rev-vdW-DF2//r2SCAN+rVV10 predicts that the reaction H2(g) + Cl* → H* + HCl(g) (exchange with a surface group; the two bonds swap partners) at a surface Si atom on Cl-passivated Si(111) (cell cross-section 1.15 nm² parallel to the surface) (remark: not checked against measurements; a higher saddle may lie on the way) has an activation barrier relative to the adsorbed state of 2.19 eV, an energy of the transition state above the separated reactants of 2.16 eV and a backward barrier from the adsorbed products of 1.58 eV. rev-vdW-DF2//r2SCAN+rVV10 predicts that the etch step (*O)2SiF2 + F(g) → (*O)SiF3 + *O• (F• breaking the Si-O back bond, from the Si side) on amorphous SiO2 with 4.1 F per nm² (at a site where one Si atom starts bonded to F at 1.56, F at 1.58, O at 1.60, O at 1.61 Å, 1.45 nm² cell) (remark: r2SCAN+rVV10 missed its lab check on barriers; one patch of a glass that a learned potential made; one site of one small amorphous model; semilocal DFT tends to lower or remove radicals' barriers; the saddle covers only a later part of the step; the surface is metastable, as it has a lower form) has a ΔE‡ relative to the initial state of 0.13 eV, a ΔETS (relative to the separated reactants) of -0.71 eV and an effective barrier, defined as the largest rise from any state to a later state of 0.13 eV. ωB97M-V//r2SCAN+rVV10 with a CCSD(T) cluster correction gives the etch step (*N)2(*NH)Si(NH2) + H2O(g) → (*N)(*NH)Si(NH2)(OH) + *NH (H2O breaking the Si-N back bond (to *N)) on β-Si3N4(0001) with 6.0 NH2 and 6.0 NH per nm² (1.50 nm² cell) (remark: r2SCAN+rVV10 missed its lab check on barriers; the saddle may be that of another motion) an activation barrier relative to the adsorbed state of 2.39 eV, a ΔETS (relative to the separated reactants) of 1.96 eV and a reverse activation energy of 0.95 eV. rev-vdW-DF2//r2SCAN+rVV10 gives the etch step *WOCl + *Cl → WOCl2(g) (the W is an adatom, and takes Cl from the terrace) on W(110) with 5.3 Cl per nm² on its terrace (1.13 nm² cell) (remark: not checked against measurements) an activation barrier of 0.90 eV and a backward barrier from the adsorbed product state of 0.19 eV. RPBE//r2SCAN+rVV10 predicts that the etch step (*Ge)GeCl3 + *Ge-Cl → *Ge + *Ge + GeCl4(g) (GeCl4 leaving, with a neighbour's Cl; once the site has reacted with 2 Cl2) on Si0.5Ge0.5(100)-(2×1), with one Cl on each dimer atom (at a site where one Ge atom starts bonded to Cl at 2.24, Si at 2.38, Si at 2.38, Si at 2.43 Å, 1.22 nm² cell) (remark: r2SCAN+rVV10 missed its lab check on barriers; a lower path may exist; includes the strain of a crowded layer; one random arrangement of the alloy) has an activation energy from an intermediate of 0.19 eV and a backward barrier from the adsorbed product state of 1.65 eV. optB88-vdW//r2SCAN+rVV10 gives the reaction GeH4 → GeH3* + H* (with the H going to the surface's O) on amorphous Al2O3 with 7.2 OH per nm² (1.11 nm² cell) (remark: r2SCAN+rVV10 missed its lab check on barriers; includes a surface proton's move; one patch of a glass that a learned potential made; the slab has a lower form) an activation energy from the adsorbed state of 1.55 eV. HSE06-D3(BJ)//r2SCAN+rVV10 with a ωB97M-V cluster correction predicts that the reaction SiH3Cl(g) → SiH3* + Cl* (dissociative adsorption) at the two atoms of one dimer (bare Ge and bare Ge) on otherwise H-terminated Ge(001)-(2×1) (cell cross-section 2.56 nm² parallel to the surface) (remark: r2SCAN+rVV10 missed its lab check on barriers) has an activation barrier relative to the adsorbed state of 0.52 eV, an energy of the transition state above the separated reactants of 0.03 eV, a reverse activation energy of 1.71 eV and an energetic span of the reaction path (largest rise from any state to a later one) of 0.52 eV.